{"compound": "Ba3Lu4O9", "space_group": "R-3", "method": "DFT-r2SCAN", "density [g/cm³]": 8.066, "mean distance to the nearest neighbour [Å]": 2.282, "lattice constant a [Å]": 6.000, "lattice constant c [Å]": 24.88, "mean distance from the Lu site to its 6 nearest neighbours [Å]": 2.231}
{"compound": "LiZr3", "space_group": "Cmcm", "method": "DFT-r2SCAN", "bulk modulus [GPa]": 65}